DFT results

methyl-terminated amorphous SiO2 with residual OH (2.8 Si-CH3 and 1.4 OH per nm²), a model of SiOCH, reaction O-H* + Ru(EtCp)2 → O-Ru(EtCp)* + EtCpH (Ru(EtCp)2 = bis(ethylcyclopentadienyl)ruthenium) at a full inhibitor layer of butyl(dimethylamino)dimethylsilane (bound by SiMe2(nBu)(NMe2) + H* → SiC6H15* + C2H7N; 0.7 per nm²), 1.45 nm² supercell, gas pressure 10 Pa / transition-state theory on rev-vdW-DF2//r²SCAN+rVV10 (remark: not checked against measurements; one patch of a glass that a learned potential made; the slab may have a lower form; with estimated vibrations) / log10 of the net rate per site in s⁻¹, ignoring competing reactions (150 °C) -28.1 / log10 of the net rate per site in s⁻¹, ignoring competing reactions (250 °C) -22.0 / log10 of the net rate per site in s⁻¹, ignoring competing reactions (350 °C) -17.9
tetragonal (P42/nmc) HfO2 with Al on 6.25% of the cation sites and compensating vacancies on 1.56% of the O sites, clamped to the polar phase's (001) plane at -1% biaxial strain, in its own lowest orientation, one quasi-random Hf30Al2O63 cell / r²SCAN+rVV10 (remark: this method missed its lab check; the tetragonal cell is distorted, and is tetragonal only on average) / energy relative to the polar Pca21 film 26.6 meV per formula unit
In-Ga-Zn oxide (amorphous, 1:3:6 metal atomic ratio), H atom (of a hydroxyl; nearest O at 0.981 and 1.87 Å; its O has Ga at 1.89 Å (which has 4 O), Zn at 1.99 Å (4 O), Zn at 2.12 Å (5 O)) at interstitial H (charge -1; as a hydroxyl; nearest metals Ga at 2.3 Å, Zn at 2.4 Å, Zn at 2.5 Å, Zn at 2.6 Å and Zn at 2.6 Å) / DFT (r2SCAN) (remark: such values missed their lab check, which had only other elements; a learned potential made the glass; metals trap two of the electrons, and in HSE06 such forms are almost never as stable as charge +1; includes a lasting rearrangement of the glass) / quadrupole coupling C_Q of ²H 0.244 MHz / field-gradient asymmetry η 0.08
bare Cu(111) surface, Co atom (bonded to 7 C, and to Cu of the surface) of intact adsorbed CoCp(CO)2, coverage 1.14 × 10¹⁴ cm⁻² / r²SCAN+rVV10 / shortest bond length Co-C 1.81 Å / longest bond length Co-C 2.19 Å / bond length Co-Cu (to the surface) 2.69 Å / height above the adsorbate-free surface's top heavy atom 2.3 Å
Re3N in P-6m2, No. 187 / r²SCAN+SOC (remark: not checked against measurements) / squared Drude plasma energy (along a) 31.4 eV² / squared Drude plasma energy (along c) 47.9 eV²
clean TiN(100) surface, reaction Mo(NtBu)2(NMe2)2 → Mo(NtBu)2(NMe2)* + NMe2* (Mo(NtBu)2(NMe2)2 = bis(tert-butylimido)bis(dimethylamido)molybdenum) at a full inhibitor layer of bis(dimethylamino)dimethylsilane (bound by SiMe2(NMe2)2 → SiC4H12N* + C2H6N*; 1.1 per nm²), 1.78 nm² supercell, gas pressure 10 Pa / transition-state theory on optB88-vdW//r²SCAN+rVV10 (remark: not checked against measurements; a product has no bond to the surface, and might desorb; the product can fall back, so it assumes a further step that takes 1 s; with estimated vibrations) / log10 of the net rate per site in s⁻¹, ignoring competing reactions (150 °C) -15.6 / log10 of the net rate per site in s⁻¹, ignoring competing reactions (250 °C) -16.3 / log10 of the net rate per site in s⁻¹, ignoring competing reactions (350 °C) -16.7
Cl_O in amorphous In-Ga-Zn-O (In:Ga:Zn = 3:2:1), O site originally coordinated by Zn (2.01 Å) and two In (2.04 and 2.10 Å) / HSE06 (relaxed in HSE06) (remark: a learned potential made the glass; not checked against measurements; one site in one model) / reaction energy of filling the O vacancy (negative if favourable) (from ½Cl2, charge 0 when empty and +1 when filled, Fermi level at the conduction band minimum) -1.57 eV / reaction energy of filling the O vacancy (negative if favourable) (from ½Cl2, charge +2 when empty and +1 when filled, Fermi level at the conduction band minimum) -1.55 eV
bare Ru(10-10), etch step CCl4(g) → CCl (on 3 Ru) + 3 Cl (each on 2 Ru) (CCl4 breaking its C-Cl bond), 0.92 nm² cell / r²SCAN+rVV10 (remark: not checked against measurements; no saddle was found; r2SCAN+rVV10's magnetism here may be an artefact; the barrier from the intact adsorbed state is unknown) / activation barrier (from the start of the path) 0.00 eV